Calculated properties

Calculations on the band of the N-C stretch of CH3 bonded to N (mixed with the N-C stretch of CH2 bonded to C and N; C-C stretch of CH3 bonded to C; the highest in wavenumber of 3 such; one mode per cell) at the reacting site after the step N-H* + Hf(NEtMe)4 → N-Hf(NEtMe)3* + HNEtMe on NH₂/NH-terminated β-Si₃N₄(0001) (6.0 NH₂ nm⁻², 6.0 NH nm⁻²) (1.5 nm² surface cell) with r²SCAN+rVV10 (remark: not checked against measurements; the product may have lower forms) yield an infrared intensity I⊥ (per cell, field perpendicular to the surface plane) of 1.0 km/mol.